Simulation summary

## unsupported 5-cation-layer Hf0.5Zr0.5O2 (-111) slab cleaved from the monoclinic P21/c phase, alternating Hf/Zr layers, coverage of 4 H2O per 44 Å² surface cell on each side
r²SCAN+rVV10 results
remark: not checked against measurements; some molecules are loosely bound and turn easily; sensitive to the arrangement of H
interlayer spacing between cation layers 1 and 2 (numbered from the surface with the higher vacuum level): 3.140 Å
interlayer spacing between cation layers 2 and 3 (numbered from the surface with the higher vacuum level): 3.149 Å
interlayer spacing between cation layers 3 and 4 (numbered from the surface with the higher vacuum level): 3.149 Å
interlayer spacing between cation layers 4 and 5 (numbered from the surface with the higher vacuum level): 3.141 Å

## cubic ZrO2 (111) slab model (space group P-43m, 5 cation layers, no substrate), at +1.5% biaxial strain, bare, held to its symmetry
r²SCAN+rVV10 results
remark: not checked against measurements; keeps its phase only while its symmetry is held
interlayer spacing between cation layers 1 and 2 (numbered from the surface with the higher vacuum level): 2.853 Å
interlayer spacing between cation layers 2 and 3 (numbered from the surface with the higher vacuum level): 2.902 Å
interlayer spacing between cation layers 3 and 4 (numbered from the surface with the higher vacuum level): 2.899 Å
interlayer spacing between cation layers 4 and 5 (numbered from the surface with the higher vacuum level): 2.854 Å

## unsupported 3-cation-layer HfO2 (-111) slab cleaved from the monoclinic P21/c phase, 4 O removed per 44 Å² of each surface, with 2 F added in place of each
r²SCAN+rVV10 results
remark: not checked against measurements
cation layer 1–2 spacing (surface layer = 1, avg. of both sides): 3.311 Å